Calculated properties

r2SCAN+rVV10 predicts that C10H22Cl4N2Pd (P21/c) has a field gradient Vzz (N) of -1.60 ×10²¹ V/m², a field gradient's asymmetry (N) of 0.89, a quadrupole coupling size (N) of 0.793 MHz and a highest NQR line (N) of 0.770 MHz.
DFT-r2SCAN gives V6Ga2Al (P-1) an electrons per atom (filled shells, Al 3p) of 2.5 and a band centre from the Fermi level (filled shells, Al 3p) of -3.10 eV.
r2SCAN+U predicts that Y4NiMn3O12 (P-1) has an electrons per atom (filled shells, O 2p) of 5.0 and a band centre from the valence band top (filled shells, O 2p) of -3.88 eV.
r2SCAN+rVV10 gives Fr2AuO2 (I4/mmm) a sizes of spin moments (with spin-orbit coupling, Au) of 0.22 μB, a sizes of spin moments (with spin-orbit coupling, O) of 0.33 μB and a net spin moment (with spin-orbit coupling) of 0.98 μB per formula unit.
r2SCAN+rVV10 gives Cm2SnI2 (P-3m1) an electron effective mass of 0.36 electron masses.
DFT-r2SCAN gives La5Cu2Au5 (C2/m) a nearest neighbours (Cu–Au) of 2.59 Å, a nearest neighbours (Au–Au) of 3.03 Å, a nearest neighbours (La–Cu) of 3.08 Å and a nearest neighbours (La–Au) of 3.10 Å.
r2SCAN+rVV10 predicts that C9H8BrN3O (P-1) has a formation energy of 0.00 eV per atom.
r2SCAN + spin-orbit coupling predicts that FrIO3 (R3m) has a valence spin splitting of 20 meV, a valence spin splitting coefficient α of 0.25 eV Å, a conduction spin splitting of 43 meV and a conduction spin splitting coefficient α of 0.50 eV Å.
DFT-r2SCAN predicts that Ti3V3Sb2 (R32) has an electrons per atom (filled shells, Ti 3d) of 3.1, a band centre from the Fermi level (filled shells, Ti 3d) of -1.43 eV, an electrons per atom (filled shells, V 3d) of 4.1, a band centre from the Fermi level (filled shells, V 3d) of -1.37 eV, an electrons per atom (filled shells, Sb 5s) of 1.5 and a band centre from the Fermi level (filled shells, Sb 5s) of -10.74 eV.
DFT-r2SCAN gives AgAu4Bi (F-43m) a nearest neighbours (Au–Au) of 2.77 Å, a nearest neighbours (Ag–Au) of 3.26 Å and a nearest neighbours (Au–Bi) of 3.26 Å.
DFT-r2SCAN predicts that YCrOTe2 (C2/m) has a mean Bader basin volume (Y) of 14.5 Å³, a mean Bader basin volume (Cr) of 11.6 Å³, a mean Bader basin volume (O) of 13.2 Å³ and a mean Bader basin volume (Te) of 34.4 Å³.
r2SCAN+rVV10 gives Cs3NaU3Se8 (R-3m) an electron density of states mass of 6.3 m_e, an effective density of conduction states at 300 K of 4e+20 per cm³, a distance to the next conduction band of its spin of 0.02 eV, a distance to the conduction bottom of the other spin of 0.99 eV, a hole mass of 6.6 m_e and a hole density of states mass of 6.1 m_e.
r2SCAN+rVV10 predicts that RaGdCuSe3 (Cmcm) has a magnetic moment of 0.00 μB per atom.
DFT-r2SCAN gives La3YSn2 (Ibam) an elastic constant (C44) of 23.7 GPa, an elastic constant (C55) of 16.8 GPa and an elastic constant (C66) of 24.1 GPa.
DFT-r2SCAN predicts that Ti2Ir3Sn2 (R3m) has a magnetisation of 0.096 T and a spin polarisation at Fermi level of 97 %.
r2SCAN+rVV10 shifted to the HSE06 gap gives Na2HPO3·5H2O (Pmn21) a refractive index at 589 nm (along a) of 1.46, a refractive index at 589 nm (along b) of 1.48 and a refractive index at 589 nm (along c) of 1.47. As measured, Na2HPO3·5H2O (Pmn21) has a refractive index of 1.443 (at 589 nm, 298 K).
DFT-r2SCAN predicts that Y7AuS5 (Cmcm) has a states at the Fermi level per eV per atom of its element (Y 4d) of 0.74, a states at the Fermi level per eV per atom of its element (Au 5d) of 0.10 and a states at the Fermi level per eV per atom of its element (S 3p) of 0.074.
DFT-r2SCAN gives YCu2Ge (Cmcm) a states at the Fermi level of 0.46 per eV per atom.
DFT-r2SCAN gives RhGeF6 (P-1) an electrons per atom (filled shells, F 2p) of 5.6 and a band centre from the valence band top (filled shells, F 2p) of -5.17 eV.
r2SCAN+rVV10 predicts that TlAgI2 (I4/mcm) has a distance to the next valence band of 0.31 eV.
DFT-r2SCAN predicts that BaLa2YRu (P4/mmm) has an electrons per atom (filled shells, Y 4d) of 1.8, a band centre from the Fermi level (filled shells, Y 4d) of -1.37 eV, an electrons per atom (filled shells, Ru 4d) of 7.5 and a band centre from the Fermi level (filled shells, Ru 4d) of -2.28 eV.
DFT-r2SCAN gives Y5Zn2In (I4/mcm) an electrons outside the atoms per formula unit of 0.10.
DFT-r2SCAN gives NbCu3 (Pmmn) a unscreened plasma energy of free electrons of 3.30 eV, a least unscreened plasma energy over polarisations of 2.55 eV, a lowest plasmon of 14.72 eV, a sunlight absorbed by an opaque piece of 44 %, a daylight through a 10 nm film of 21 % and a width of hyperbolic range of 0.00 eV.
DFT-r2SCAN gives ScRh3Ge2 (P63/mmc) a states at the Fermi level per eV per atom of its element (Sc 3d) of 0.32, a states at the Fermi level per eV per atom of its element (Rh 4d) of 0.29, a states at the Fermi level per eV per atom of its element (Ge 4s) of 0.026 and a states at the Fermi level per eV per atom of its element (Ge 4p) of 0.23.
DFT-r2SCAN gives Hf2ZnAs (P21/m) an interband ε2 (3 eV) of 15 and an interband ε2 (5 eV) of 11.
DFT-r2SCAN predicts that Hf5Al11 (P4mm) has a mean Bader charge (Hf) of 0.65 e and a mean Bader charge (Al) of -0.30 e.
DFT-r2SCAN gives Zr5NiSb3 (P63/mcm) a quadrupole coupling size (Sb) of 77.1 MHz and a highest NQR line (Sb) of 20.8 MHz.
DFT-r2SCAN predicts that Ag5OF4 (I4/m) has a magnetic moment of 0.10 μB per atom.
r2SCAN+U predicts that trirutile-type NiSb2O6 has a log moment slope with log volume of -0.02 and a hydrostatic bulk modulus of 199 GPa.
DFT-r2SCAN predicts that NaScMo2O8 (P-3m1) has a quadrupole coupling size (Sc) of 8.76 MHz, a highest NQR line (Sc) of 1.88 MHz, a field gradient Vzz (Mo) of 3.23 ×10²¹ V/m², a field gradient's asymmetry (Mo) of 0.00, a quadrupole coupling size (Mo) of 1.72 MHz and a highest NQR line (Mo) of 0.516 MHz.
r2SCAN+U predicts that SrLaFeVO6 (P1) has an electron effective mass of 2.90 electron masses.
DFT-r2SCAN gives LaYGa3 (Cmcm) an interband ε2 (0.5 eV) of 26, an interband ε2 (0.75 eV) of 38, an interband ε2 (1 eV) of 30, an interband ε2 (1.25 eV) of 18, an interband ε2 (1.5 eV) of 20 and an interband ε2 (2 eV) of 15.